DFT results

We ran AM05 on the (11-20) surface of PbGe (P3m1) (7.8 Å film) and found that its workfunction is 3.85 eV.
When a (100)-oriented SrHBr surface (#129) (8.4 Å film) is calculated with DFT (PBEsol), the γ_surf is 0.49 J/m^2.